We ran hybrid DFT (HSE06) on AuAsTe(100) [C2/m] (film 5.9 angstroms in thickness) and found that its calculated bandgap energy is 0.00 eV.
When BaNiF6 (barium hexafluoronickelate(IV)) [R-3m] is calculated with HISS+SOC, the calculated bandgap energy is 5.05 eV.
When NaMg2InSe4(100) [I-42m] (film 12.5 angstroms in thickness) is calculated with hybrid DFT (HSE06), the calculated bandgap energy is 2.11 eV.
We ran DFT (LDA) on FeRhPd(100) [P4/nmm] (film 5.4 angstroms in thickness) and found that its calculated bandgap energy is 0.00 eV.
When a freestanding sheet of SnPt2Se6 [P-31m] (layer number N = 1) is calculated with rev-vdW-DF2, the calculated bandgap energy is 1.54 eV.
We ran WC on AgCu4(101) [P4/nmm] (film 10.7 angstroms in thickness) and found that its calculated bandgap energy is 0.00 eV.
When TaNbNi(100) [Fddd] (film 6.3 angstroms in thickness) is calculated with hybrid DFT (HSE06), the calculated bandgap energy is 0.00 eV.
When L12 titanium trialuminide(111) (film 4.6 angstroms in thickness) is calculated with BLYP, the calculated bandgap energy is 0.00 eV. Experimentally, bulk TiAl3 (phase not stated) has a band gap of 0 eV (metallic, no gap).